Simulation summary

LAK on r2SCAN geometries gives an In atom (bonded to 5 O at 2.09 to 2.25 Å) in a-InGaZnO₄ at a low density of 5.24 g/cm³ (non-defective cell, melt-quench realization 2) (remark: such values missed their lab check, which had only other elements; a learned potential made the glass) a C_Q(¹¹⁵In) of 238 MHz.